Computed values

r2SCAN+rVV10 gives AcBrClF (No. 160) a max. phonon frequency of 360 1/cm, an ωLO,max at Γ of 360 1/cm, a ⟨ωph⟩ of 156 1/cm, a ΘD from the first moment of the phonon DOS of 299 K, a maximum phonon gap of 71 1/cm and a phonon zero-point energy EZP of 28.9 meV/atom.
r2SCAN gives Zr5GaSn3 (No. 193) a max. phonon frequency of 248 1/cm, a ⟨ωph⟩ of 151 1/cm, a ΘD from the first moment of the phonon DOS of 289 K, a maximum phonon gap of 0 1/cm, a phonon zero-point energy EZP of 28.0 meV/atom and a specific heat at constant volume at 298 K of 0.243 J/g·K.
r2SCAN+rVV10 gives auric fluoride (No. 178) (remark: has imaginary modes) a max. phonon frequency of 644 1/cm and an ωLO,max at Γ of 644 1/cm.
r2SCAN gives Pb(N3)Cl (No. 11) a max. phonon frequency of 2185 1/cm, an ωLO,max at Γ of 2185 1/cm, a ⟨ωph⟩ of 417 1/cm, a ΘD from the first moment of the phonon DOS of 800 K, a maximum phonon gap of 716 1/cm and a phonon zero-point energy EZP of 77.5 meV/atom.